DFT results

formula & symmetry & functional & result \\
\hline
orthorhombic InSCl & Pbca, no. 61 & HSE06 hybrid DFT & calculated smallest direct gap 3.56 eV; calculated density 3.23 g/cm³; formation energy with respect to competing phases 44 meV atom⁻¹ \\
orthorhombic Al$_2$GaTlS$_5$ & Pna2$_1$, no. 33 & HSE06 hybrid DFT & calculated E$_g$ 3.70 eV \\